When the interface of Ge with ZnSe is measured, the valence band offset is 1.52 eV (in size). According to HSE06 with spin–orbit coupling, ZnSe/Ge on ZnS0.625Te0.375(110) has a hole barrier from the first layer into the second of -1.561 eV, a calculated first layer's gap of 2.329 eV and a calculated second layer's gap of 0.698 eV.
At the HSE06 with spin–orbit coupling level, the AlN/In0.125Al0.4375Ga0.4375N interface on AlN(0001) (remark: this method failed a lab check: barrier for holes) shows a hole barrier from the first layer into the second of -0.643 eV.
According to HSE06 with spin–orbit coupling, the In0.0625Al0.8125Ga0.125As/MgS interface on Ge(110) has a hole barrier from the first layer into the second of 2.421 eV, a calculated first layer's gap of 1.895 eV and a calculated second layer's gap of 4.534 eV.
At the a dielectric-dependent hybrid with spin–orbit coupling level, the BaxSr1−xZrO3 (x = 0.5)/SrxPb1−xZrO3 (x = 0.5) interface on PbHfO3(001) shows a hole barrier from the first layer into the second of -1.236 eV, a calculated first layer's gap of 5.488 eV and a calculated second layer's gap of 4.290 eV.
At the a dielectric-dependent hybrid with spin–orbit coupling level, the KNbO3/KxAg1−xTaO3 (x = 0.5) interface on K0.5Ag0.5TaO3(001) shows a hole barrier from the first layer into the second of -0.107 eV, a calculated first layer's gap of 2.933 eV and a calculated second layer's gap of 3.584 eV.
According to a dielectric-dependent hybrid with spin–orbit coupling, the β-Ga2O3/β-AlxIn1−xGaO3 (x = 0.75) interface on β-Ga2O3(010) (remark: this method failed a lab check: barrier for holes) has a hole barrier from the first layer into the second of -0.018 eV.
At the a dielectric-dependent hybrid with spin–orbit coupling level, the SrxPb1−xHfO3 (x = 0.5)/PbZrO3 interface on PbZrO3(001) shows a hole barrier from the first layer into the second of -0.068 eV, a calculated first layer's gap of 4.355 eV and a calculated second layer's gap of 3.495 eV.
At the a dielectric-dependent hybrid with spin–orbit coupling level, the β-Ga2O3/β-Al0.25In0.25Ga1.5O3 interface on β-Ga2O3(010) (remark: this method failed a lab check: barrier for holes) shows a hole barrier from the first layer into the second of -0.028 eV.